Calculated properties

| Crystal | Symmetry | Case | Functional | Calculated band-gap energy [eV] | observed |
|---|---|---|---|---|---|
| AuNaC₂(110) | P4/mmm | 7.9 Å film | HSEsol | 2.44 | - |
| IrRu(11-20) | P-6m2 | 5.4 Å film | rev-vdW-DF2 | 0.00 | - |
| Ga2Ti2O7 | P21/c | (010) surface, 9.8 Å film | HSE | 4.37 | - |
| barite-type CrBaO₄(100) | - | 4.5 Å film | HSEsol | 4.54 | bulk CrBaO4 (Pnma): band gap 2.63 eV |